[r²SCAN] CdInSbTe in R3m: ion-clamped dielectric constant (r²SCAN) = 11.25
[r²SCAN] Ba15Cu32GeO32 in I-4m2: density ρ = 5.97 g/cc, signed distance to the hull of all other phases (positive above) = 67 meV per atom, cohesive energy per atom = 4.55 eV/atom